the reaction HN(CH3)2* → N(CH3)2* + H* on Al-terminated γ-TiAl(110) precovered with 8.8 C per nm², 1.37 nm² cell by optB88-vdW//rev-vdW-DF2 (remark: the same calculation in rev-vdW-DF2 missed its lab check on clean surfaces' barriers; the surface itself rearranges; the layer rearranges into a lower form than its reference; an adsorbed state may be short-lived; the layer has a lower arrangement that the search missed; counts from the reactant's rearranged layer; may include a further rebuilding of the surface; the layer is metastable) → reverse activation barrier from the separately adsorbed products 1.48 eV
dissociation of adsorbed HCOOH into CHOH* and O* on Ru(0001) bearing 1.3 2,3-dimethyl-1,3-butadiene per nm², 1.59 nm² cell, dmbd: 2,3-dimethylbutadiene by rev-vdW-DF2 (remark: this method missed its lab check on clean surfaces' barriers; an adsorbed state may be short-lived) → reverse activation barrier from the separately adsorbed products 1.28 eV
reaction SiHCl3* → SiHCl2* + Cl* on Ni-terminated δ-Ni2Si(100) (axes b < a < c) precovered with 2.9 CH2CHCH2 per nm², supercell area of 1.05 nm² by r²SCAN+rVV10//rev-vdW-DF2 (remark: the same calculation in rev-vdW-DF2 missed its lab check on clean surfaces' barriers; the barrier may be too high, as the path starts above the reactants' lowest state; the layer rearranges into a higher form than its reference, and a lower one may exist) → reverse activation barrier from the separately adsorbed products 1.07 eV, energy of the transition state relative to the gas-phase reactant -0.38 eV, energy of the transition state less that on the clean surface, both relative to the gas 1.15 eV
reaction SiH3CH3* → CH3* + SiH3* on Si-terminated IrSi(011) (axes b < a < c) precovered with 2.5 CH2CHCH2 per nm², supercell area of 1.57 nm² by rev-vdW-DF2 (remark: this method missed its lab check on clean surfaces' barriers; the layer rearranges into a higher form than its reference, and a lower one may exist) → reverse activation barrier from the separately adsorbed products 3.39 eV
reaction Si2H6* → 2 SiH3* on Co/Si-terminated CoSi(100) precovered with 3.2 Me-amd per nm², 1.56 nm² cell, Me-amd: N,N'-dimethylacetamidinate by optB88-vdW//rev-vdW-DF2 (remark: the same calculation in rev-vdW-DF2 missed its lab check on clean surfaces' barriers; the layer has a lower arrangement that the search missed; the saddle has no imaginary mode on a rigid slab) → reverse activation barrier from the separately adsorbed products 1.22 eV, energy of the transition state relative to the gas-phase reactant -0.51 eV
the reaction Si3H8* → SiH3SiH2SiH2* + H* on Si-terminated CoSi2(111) precovered with 9.0 Cl per nm², 1.12 nm² cell by RPBE//rev-vdW-DF2 (remark: the surface itself rearranges; the layer rearranges into a higher form than its reference, and a lower one may exist; may include a further rebuilding of the surface; a lower path may have been missed) → reverse activation barrier from the separately adsorbed products 1.30 eV, energy of the transition state relative to the gas-phase reactant 3.22 eV
reaction SiH2I2* → SiHI2* + H* on Si-terminated PtSi(011) (axes b < a < c) precovered with 15.8 Si per nm², supercell area of 1.58 nm² by optB88-vdW//rev-vdW-DF2 (remark: the same calculation in rev-vdW-DF2 missed its lab check on clean surfaces' barriers; the surface itself rearranges; the layer rearranges into a lower form than its reference; an adsorbed state may be short-lived; the search may have missed a lower arrangement of the layer) → reverse activation barrier from the separately adsorbed products 1.98 eV
CH3OH* dissociation into CH3* and OH* on Rh(211) with 9.4 preadsorbed CO per nm², supercell area of 1.07 nm² by rev-vdW-DF2 (remark: this method missed its lab check on clean surfaces' barriers; the layer rearranges into a higher form than its reference, and a lower one may exist) → reverse activation barrier from the separately adsorbed products 1.58 eV
the reaction SiH3Cl* → SiH3* + Cl* on Si-terminated C54-TiSi2(111) precovered with 3.7 N(CH3)2 per nm², 1.36 nm² cell by rev-vdW-DF2 (remark: this method missed its lab check on clean surfaces' barriers; the layer rearranges into a higher form than its reference, and a lower one may exist) → reverse activation barrier from the separately adsorbed products 0.96 eV, energy of the transition state relative to the gas-phase reactant 0.45 eV, energy of the transition state less that on the clean surface, both relative to the gas 0.52 eV
dissociation CH3* → CH2* + H* on the mixed Ni/Si-terminated NiSi(111) surface precovered with 5.2 CH3 per nm², supercell area of 1.16 nm² by rev-vdW-DF2 (remark: this method missed its lab check on clean surfaces' barriers; the layer rearranges into a higher form than its reference, and a lower one may exist) → reverse activation barrier from the separately adsorbed products 0.41 eV
the reaction H2O* → OH* + H* on Mo(321) precovered with 2.4 (Cp) per nm², 1.67 nm² cell by r²SCAN+rVV10//rev-vdW-DF2 (remark: the same calculation in rev-vdW-DF2 missed its lab check on clean surfaces' barriers; the layer rearranges into a lower form than its reference; the layer has a lower arrangement that the search missed) → reverse activation barrier from the separately adsorbed products 2.29 eV
elementary step SiHCl3* → SiHCl2* + Cl* on NbSi2(10-12) (Si termination) with N(CH3)2 pre-adsorbed at 3.9 per nm², supercell area of 1.53 nm² by optB88-vdW//rev-vdW-DF2 (remark: the same calculation in rev-vdW-DF2 missed its lab check on clean surfaces' barriers; the surface itself rearranges; the layer rearranges into a higher form than its reference, and a lower one may exist; the barrier may be too low, as DFT didn't follow the whole path) → reverse activation barrier from the separately adsorbed products 1.52 eV
bond scission step AlH(CH3)2* → Al(CH3)2* + H* on the Al/Ir-terminated (110) facet of IrAl at an initial coverage of 9.8 F* per nm², supercell area of 1.02 nm² by rev-vdW-DF2 (remark: this method missed its lab check on clean surfaces' barriers; the surface itself rearranges; an adsorbed state may be short-lived; the layer has a lower arrangement that the search missed; the saddle has no imaginary mode on a rigid slab; the layer rearranges into a higher form than its reference, and a lower one may exist; the search may have missed a lower arrangement of the layer; may include a further rebuilding of the surface) → reverse activation barrier from the separately adsorbed products 0.31 eV
decomposition of surface-bound N2O to surface-bound N2 and O on Ir(111) with 7.8 coadsorbed CO per nm², supercell area of 1.03 nm² by r²SCAN+rVV10//rev-vdW-DF2 (remark: the same calculation in rev-vdW-DF2 missed its lab check on clean surfaces' barriers) → reverse activation barrier from the separately adsorbed products 2.21 eV, energy of the transition state relative to the gas-phase reactant -0.38 eV, energy of the transition state less that on the clean surface, both relative to the gas 0.31 eV